Q: What does transition-state theory on r2SCAN+rVV10 give for trimethylaluminium adsorbed on a full inhibitor layer of (dimethylamino)trimethylsilane (bound by SiMe3(NMe2) + H* → SiC3H9* + C2H7N; 2.8 per nm²), less one molecule per cell, on a-SiO2 with a surface OH coverage of 4.1 per nm² (1.45 nm² of surface per supercell) (remark: not checked against measurements; one patch of a glass that a learned potential made; the slab has a lower form; with estimated vibrations)?
A: The Arrhenius parameter Ea of molecular desorption at 250 °C is 0.91 eV, the log10 of the desorption prefactor of the molecularly adsorbed species in s⁻¹ at 250 °C is 19.2, the lg(k_des/s⁻¹), molecular desorption, T = 150 °C is 8.3, the lg(k_des/s⁻¹), molecular desorption, T = 250 °C is 10.4 and the lg(k_des/s⁻¹), molecular desorption, T = 350 °C is 11.8.

Q: What does transition-state theory on r2SCAN+rVV10 give for bis(ethylcyclopentadienyl)ruthenium adsorbed on a full inhibitor layer of acetylacetone (enol) (bound by Hacac → C5H7O2* + ½ H2; 2.7 per nm²) on clean (111) facet of Cu (1.48 nm² of surface per supercell) (remark: not checked against measurements; with estimated vibrations)?
A: The Arrhenius parameter Ea of molecular desorption at 250 °C is 0.60 eV, the log10 of the desorption prefactor of the molecularly adsorbed species in s⁻¹ at 250 °C is 18.2, the lg(k_des/s⁻¹), molecular desorption, T = 150 °C is 11.1 and the lg(k_des/s⁻¹), molecular desorption, T = 250 °C is 12.5.

Q: What does transition-state theory on r2SCAN+rVV10 give for MoO2Cl2 adsorbed on a full inhibitor layer of 1,2-ethanedithiol (bound by ethanedithiol + OH* → C2H5S2* + H2O; 2.7 per nm²), less one molecule per cell, on a-Al2O3 with a surface OH coverage of 7.2 per nm² (1.11 nm² of surface per supercell) (remark: not checked against measurements; one patch of a glass that a learned potential made; the slab has a lower form; with estimated vibrations)?
A: The Arrhenius parameter Ea of molecular desorption at 400 °C is 1.46 eV, the log10 of the desorption prefactor of the molecularly adsorbed species in s⁻¹ at 400 °C is 18.8, the lg(k_des/s⁻¹), molecular desorption, T = 250 °C is 4.7, the lg(k_des/s⁻¹), molecular desorption, T = 400 °C is 7.8 and the lg(k_des/s⁻¹), molecular desorption, T = 550 °C is 9.8.

Q: What does transition-state theory on HSE06-D3(BJ)//r2SCAN+rVV10 give for (dimethylamino)trimethylsilane adsorbed on a-Si2N2O surface with 1.7 NH2 nm⁻², 3.4 OH nm⁻² and 3.4 NH nm⁻² (1.18 nm² of surface per supercell) (remark: not checked against measurements; one patch of a glass that a learned potential made; the slab has a lower form)?
A: The Arrhenius parameter Ea of molecular desorption at 250 °C is 0.75 eV, the lg(k_des/s⁻¹), molecular desorption, T = 150 °C is 9.1, the lg(k_des/s⁻¹), molecular desorption, T = 250 °C is 10.8, the lg(k_des/s⁻¹), molecular desorption, T = 350 °C is 12.0 and the lg(k_des/s⁻¹), molecular desorption, T = 450 °C is 12.8.

Q: What does transition-state theory on ωB97M-V//r2SCAN+rVV10 give for H2O adsorbed on a full inhibitor layer of hexamethyldisilazane (bound by SiMe3(NHSiMe3) + H* → SiC3H9* + SiC3H11N; 2.5 per nm²) on a-HfO2 with a surface OH coverage of 6.7 per nm² (1.19 nm² of surface per supercell) (remark: r2SCAN+rVV10 missed its lab check on layers' densities and losses; one patch of a glass that a learned potential made)?
A: The Arrhenius parameter Ea of molecular desorption at 250 °C is 0.92 eV, the lg(k_des/s⁻¹), molecular desorption, T = 150 °C is 5.6, the lg(k_des/s⁻¹), molecular desorption, T = 250 °C is 7.7, the lg(k_des/s⁻¹), molecular desorption, T = 350 °C is 9.1 and the lg(k_des/s⁻¹), molecular desorption, T = 450 °C is 10.1.

Q: What does transition-state theory on HSE06-D3(BJ)//r2SCAN+rVV10 give for MoCl5 adsorbed on a full inhibitor layer of aniline (bound by aniline + OH* → C6H6N* + H2O; 3.9 per nm²), less one molecule per cell, on a-Ta2O5 with a surface OH coverage of 4.7 per nm² (1.27 nm² of surface per supercell) (remark: not checked against measurements; one patch of a glass that a learned potential made; the adsorbed precursor is ionized, so this holds only at about one per cell; the slab has a lower form; with estimated vibrations)?
A: The Arrhenius parameter Ea of molecular desorption at 400 °C is 1.15 eV, the lg(k_des/s⁻¹), molecular desorption, T = 250 °C is 5.4, the lg(k_des/s⁻¹), molecular desorption, T = 400 °C is 7.9 and the lg(k_des/s⁻¹), molecular desorption, T = 550 °C is 9.5.

Task: estimate the transition-state theory on optB88-vdW//r2SCAN+rVV10 result for bis(ethylcyclopentadienyl)ruthenium adsorbed on a full inhibitor layer of (dimethylamino)trimethylsilane (bound by SiMe3(NMe2) + H* → SiC3H9* + C2H7N; 3.4 per nm²), less one molecule per cell, on a-InGaZnO4 with a surface OH coverage of 6.9 per nm² (1.16 nm² of surface per supercell) (remark: not checked against measurements; one patch of a glass that a learned potential made; the slab has a lower form; with estimated vibrations).
Answer: Arrhenius parameter Ea of molecular desorption at 250 °C 0.90 eV, lg(k_des/s⁻¹), molecular desorption, T = 150 °C 7.5, lg(k_des/s⁻¹), molecular desorption, T = 250 °C 9.6 and lg(k_des/s⁻¹), molecular desorption, T = 350 °C 10.9

Q: What does transition-state theory on r2SCAN+rVV10 give for acetylacetone (enol) adsorbed on a-Si3N4 with 4.3 NH2/nm² and 4.3 NH/nm² (1.16 nm² of surface per supercell) (remark: not checked against measurements; one patch of a glass that a learned potential made; the slab has a lower form)?
A: The Arrhenius parameter Ea of molecular desorption at 250 °C is 0.60 eV, the log10 of the desorption prefactor of the molecularly adsorbed species in s⁻¹ at 250 °C is 17.4, the lg(k_des/s⁻¹), molecular desorption, T = 150 °C is 10.2, the lg(k_des/s⁻¹), molecular desorption, T = 250 °C is 11.6, the lg(k_des/s⁻¹), molecular desorption, T = 350 °C is 12.5 and the lg(k_des/s⁻¹), molecular desorption, T = 450 °C is 13.1.

Q: What does transition-state theory on r2SCAN+rVV10 give for trichloro(cyclopentadienyl)hafnium adsorbed on clean (100)-oriented TiN surface (1.16 nm² of surface per supercell) (remark: not checked against measurements)?
A: The Arrhenius parameter Ea of molecular desorption at 250 °C is 2.53 eV, the log10 of the desorption prefactor of the molecularly adsorbed species in s⁻¹ at 250 °C is 19.5, the lg(k_des/s⁻¹), molecular desorption, T = 150 °C is -10.7, the lg(k_des/s⁻¹), molecular desorption, T = 250 °C is -4.9, the lg(k_des/s⁻¹), molecular desorption, T = 350 °C is -1.0 and the lg(k_des/s⁻¹), molecular desorption, T = 450 °C is 1.8.

Q: What does transition-state theory on rev-vdW-DF2//r2SCAN+rVV10 give for acetic acid adsorbed on clean (111) facet of Pt (1.07 nm² of surface per supercell) (remark: this method missed its lab check on desorption; its electronic state is in doubt)?
A: The Arrhenius parameter Ea of molecular desorption at 250 °C is 0.58 eV, the lg(k_des/s⁻¹), molecular desorption, T = 150 °C is 9.5, the lg(k_des/s⁻¹), molecular desorption, T = 250 °C is 10.9, the lg(k_des/s⁻¹), molecular desorption, T = 350 °C is 11.8 and the lg(k_des/s⁻¹), molecular desorption, T = 450 °C is 12.4.

Q: What does transition-state theory on optB88-vdW//r2SCAN+rVV10 give for MoOCl4 adsorbed on hydroxylated monoclinic ZrO2 (-111) surface with a bridging OH density of 4.5 nm⁻² (1.33 nm² of surface per supercell) (remark: not checked against measurements; includes a rearrangement of the surface)?
A: The Arrhenius parameter Ea of molecular desorption at 250 °C is 2.10 eV, the lg(k_des/s⁻¹), molecular desorption, T = 150 °C is -6.7, the lg(k_des/s⁻¹), molecular desorption, T = 250 °C is -1.9, the lg(k_des/s⁻¹), molecular desorption, T = 350 °C is 1.3 and the lg(k_des/s⁻¹), molecular desorption, T = 450 °C is 3.6.

Q: What does transition-state theory on optB88-vdW//r2SCAN+rVV10 give for MoCl5 adsorbed on a full inhibitor layer of benzenethiol (bound by PhSH → C6H5* + S* + ½ H2; 2.0 per nm²), less one molecule per cell, on clean (110) facet of Mo (1.54 nm² of surface per supercell) (remark: not checked against measurements; with estimated vibrations)?
A: The Arrhenius parameter Ea of molecular desorption at 400 °C is 6.04 eV, the lg(k_des/s⁻¹), molecular desorption, T = 250 °C is -40.1, the lg(k_des/s⁻¹), molecular desorption, T = 400 °C is -27.1 and the lg(k_des/s⁻¹), molecular desorption, T = 550 °C is -18.9.

Task: estimate the transition-state theory on rev-vdW-DF2//r2SCAN+rVV10 result for HfCl4 adsorbed on a full inhibitor layer of acetylacetone (enol) (bound by Hacac + OH* → C5H7O2* + H2O; 2.0 per nm²) on amorphous TiO2 with 4.1 OH per nm² (1.46 nm² cell) (remark: not checked against measurements; one patch of a glass that a learned potential made; with estimated vibrations).
Answer: Arrhenius parameter Ea of molecular desorption at 250 °C 1.57 eV, lg(k_des/s⁻¹), molecular desorption, T = 150 °C -0.3, lg(k_des/s⁻¹), molecular desorption, T = 250 °C 3.2 and lg(k_des/s⁻¹), molecular desorption, T = 350 °C 5.7

Q: What does transition-state theory on r2SCAN+rVV10 give for MoCl5 adsorbed on a full inhibitor layer of pyrrole (bound by pyrrole → C4H4N* + ½ H2; 4.7 per nm²) on clean (110) facet of W (1.48 nm² of surface per supercell) (remark: not checked against measurements; each molecule is taken to wait as the bound ion; the adsorbed precursor is ionized, so this holds only at about one per cell; with estimated vibrations)?
A: The Arrhenius parameter Ea of molecular desorption at 400 °C is 2.35 eV, the log10 of the desorption prefactor of the molecularly adsorbed species in s⁻¹ at 400 °C is 16.8, the lg(k_des/s⁻¹), molecular desorption, T = 250 °C is -5.8, the lg(k_des/s⁻¹), molecular desorption, T = 400 °C is -0.7 and the lg(k_des/s⁻¹), molecular desorption, T = 550 °C is 2.5.

Q: What does transition-state theory on optB88-vdW//r2SCAN+rVV10 give for butylphosphonic acid adsorbed on wurtzite CoO(0001) with 5.7 bridging OH per nm² (a model of cobalt's native oxide) (1.40 nm² cell) (remark: not checked against measurements; this method nearly closes the oxide's gap)?
A: The Arrhenius parameter Ea of molecular desorption at 250 °C is 1.99 eV, the lg(k_des/s⁻¹), molecular desorption, T = 150 °C is -2.8, the lg(k_des/s⁻¹), molecular desorption, T = 250 °C is 1.8, the lg(k_des/s⁻¹), molecular desorption, T = 350 °C is 4.8 and the lg(k_des/s⁻¹), molecular desorption, T = 450 °C is 7.1.

Q: What does transition-state theory on optB88-vdW//r2SCAN+rVV10 give for bis(ethylcyclopentadienyl)ruthenium adsorbed on a full inhibitor layer of trimethylamine (bound by NMe3 → C3H8N* + ½ H2; 3.2 per nm²), less one molecule per cell, on clean (0001) facet of Ru (1.57 nm² of surface per supercell) (remark: not checked against measurements; with estimated vibrations)?
A: The Arrhenius parameter Ea of molecular desorption at 250 °C is 0.98 eV, the lg(k_des/s⁻¹), molecular desorption, T = 150 °C is 6.6, the lg(k_des/s⁻¹), molecular desorption, T = 250 °C is 8.8 and the lg(k_des/s⁻¹), molecular desorption, T = 350 °C is 10.3.

Task: estimate the transition-state theory on optB88-vdW//r2SCAN+rVV10 result for MoCl5 adsorbed on a full inhibitor layer of (dimethylamino)trimethylsilane (bound by SiMe3(NMe2) + H* → SiC3H9* + C2H7N; 2.8 per nm²) on Cu2O(100) with 5.6 bridging OH per 100 Å² (model for the native oxide on copper) (1.43 nm² of surface per supercell) (remark: not checked against measurements; its electronic state is in doubt; the adsorbed precursor is ionized, so this holds only at about one per cell; with estimated vibrations).
Answer: Arrhenius parameter Ea of molecular desorption at 400 °C 0.84 eV, lg(k_des/s⁻¹), molecular desorption, T = 250 °C 8.2, lg(k_des/s⁻¹), molecular desorption, T = 400 °C 10.1 and lg(k_des/s⁻¹), molecular desorption, T = 550 °C 11.2